First-principles data

When an O atom (bonded to 1 Ga and 2 Zn at 1.84 to 2.02 Å) in amorphous In-Ga-Zn oxide (In:Ga:Zn = 1:1:4) (defect-free, quenched sample 1) is calculated with HSE06 on r2SCAN geometries (remark: such values missed their lab check; a learned potential made the glass), the ¹⁷O quadrupole coupling constant (C_Q) is 3.77 MHz.

When an O atom (bonded to 1 In and 2 Ga; 3.69 Å from the defect) at interstitial H (charge -1; as a hydroxyl; nearest metals Ga at 2.5 Å, Ga at 2.5 Å, Zn at 2.6 Å, Zn at 3.0 Å and In at 3.3 Å) in amorphous InGaZnO4 is calculated with r²SCAN (remark: such values missed their lab check; a learned potential made the glass; it may ionize in a larger cell; metals trap two of the electrons, and in HSE06 such forms are almost never as stable as charge +1; includes a lasting rearrangement of the glass; the sign means little, as η is near 1), the ¹⁷O quadrupole coupling constant (C_Q) is -4.20 MHz and the η (EFG) is 0.95.

When an O atom (bonded to 3 In and 1 Zn; 2.90 Å from the defect) at interstitial H (charge -1; as H on metal; nearest metals In at 1.9 Å, In at 1.9 Å, In at 3.0 Å, In at 3.1 Å and In at 3.4 Å) in a-InZnO (In:Zn = 2:1) is calculated with HSE06 on r2SCAN geometries (remark: such values missed their lab check; a learned potential made the glass; the structure isn't a minimum in HSE06; usually not the lowest form at this charge), the ¹⁷O quadrupole coupling constant (C_Q) is -0.94 MHz.

We ran LAK on r2SCAN geometries on an O atom (bonded to 2 Ga and 1 Zn; 3.22 Å from the defect) at interstitial H (charge -1; as a hydroxyl; nearest metals Ga at 2.4 Å, Zn at 2.7 Å, Ga at 2.9 Å, In at 3.1 Å and In at 3.2 Å) in amorphous oxide with a metal composition of In:Ga:Zn = 1:3:2 (remark: such values missed their lab check; a learned potential made the glass; metals trap two of the electrons, and in HSE06 such forms are almost never as stable as charge +1; includes a lasting rearrangement of the glass) and found that its ¹⁷O quadrupole coupling constant (C_Q) is 5.44 MHz.

We ran r²SCAN on an O atom (bonded to 1 In, 1 Ga and 1 Zn; 3.25 Å from the defect) at an O vacancy (charge 0; the missing O was bonded to 1 In and 2 Ga; nearest metals Ga at 1.5 Å, Ga at 1.6 Å, In at 2.3 Å, Zn at 3.1 Å and Ga at 3.4 Å) in amorphous In-Ga-Zn oxide (In:Ga:Zn = 1:1:2) (remark: such values missed their lab check; a learned potential made the glass) and found that its ¹⁷O quadrupole coupling constant (C_Q) is 5.57 MHz and its η (EFG) is 0.23.

We ran r²SCAN on an O atom (bonded to 1 In, 1 Ga and 1 Zn; 3.44 Å from the defect) at an O vacancy holding two H (charge +2; as one H on metal and a hydroxyl; the missing O was bonded to 2 Ga and 1 Zn; nearest metals Ga at 1.8 Å, Ga at 1.9 Å, Zn at 2.1 Å, Ga at 2.5 Å and Ga at 3.7 Å) in amorphous oxide with a metal composition of In:Ga:Zn = 2:1:1 (remark: such values missed their lab check; a learned potential made the glass) and found that its ¹⁷O quadrupole coupling constant (C_Q) is 4.53 MHz and its η (EFG) is 0.66.

We ran HSE06 on r2SCAN geometries on an O atom (bonded to 3 In and 1 Ga at 2.03 to 2.18 Å) in a-InGaO (In:Ga = 1:1) (quenched sample no. 4, free of defects) (remark: such values missed their lab check; a learned potential made the glass) and found that its ¹⁷O quadrupole coupling constant (C_Q) is 2.24 MHz.

When an O atom (bonded to 1 In and 3 Zn; 3.92 Å from the defect) at an O vacancy (charge 0; the missing O was bonded to 2 In and 2 Zn; nearest metals In at 1.5 Å, Zn at 1.9 Å, In at 2.6 Å, Zn at 3.0 Å and Zn at 3.0 Å) in a-InZnO (In:Zn = 1:2) is calculated with r²SCAN (remark: such values missed their lab check; a learned potential made the glass), the ¹⁷O quadrupole coupling constant (C_Q) is -2.82 MHz and the η (EFG) is 0.57.

We ran LAK on r2SCAN geometries on an O atom (bonded to 3 In and 1 Ga; 1.64 Å from the defect) at an O vacancy (charge +2; the missing O was bonded to 4 In and 1 Ga; nearest metals Ga at 2.2 Å, In at 2.2 Å, In at 2.4 Å, In at 2.5 Å and In at 2.6 Å) in a-InGaO (In:Ga = 3:1) (remark: such values missed their lab check; a learned potential made the glass; includes a lasting rearrangement of the glass) and found that its ¹⁷O quadrupole coupling constant (C_Q) is 2.21 MHz.

We ran HSE06 on r2SCAN geometries on an O atom (bonded to 2 In and 2 Zn at 1.93 to 2.26 Å) in amorphous oxide with a metal composition of In:Ga:Zn = 5:1:3 (quenched sample no. 4, free of defects) (remark: such values missed their lab check; a learned potential made the glass) and found that its ¹⁷O quadrupole coupling constant (C_Q) is -1.99 MHz.

We ran LAK on r2SCAN geometries on an O atom (bonded to 4 In; 2.64 Å from the defect) at interstitial H (charge -1; as H on metal; nearest metals Zn at 1.7 Å, In at 2.3 Å, In at 2.4 Å, In at 2.5 Å and In at 3.0 Å) in amorphous oxide with a metal composition of In:Ga:Zn = 4:1:1 (remark: such values missed their lab check; a learned potential made the glass; usually not the lowest form at this charge; includes a lasting rearrangement of the glass) and found that its ¹⁷O quadrupole coupling constant (C_Q) is -1.65 MHz.

We ran LAK on r2SCAN geometries on an O atom (neighbours Zn at 1.98 Å (which has 4 O), Zn at 2.03 Å (4 O), In at 2.15 Å (5 O), In at 2.28 Å (4 O); 2.82 Å from the defect) at an O vacancy (charge 0; the missing O was bonded to 2 In and 2 Zn; nearest metals In at 2.1 Å, Zn at 2.1 Å, Zn at 2.6 Å, In at 3.2 Å and In at 3.5 Å) in amorphous oxide with a metal composition of In:Ga:Zn = 4:2:3 (remark: such values missed their lab check; a learned potential made the glass; it may ionize in a larger cell; includes a lasting rearrangement of the glass) and found that its ¹⁷O quadrupole coupling constant (C_Q) is 2.94 MHz and its η (EFG) is 0.70.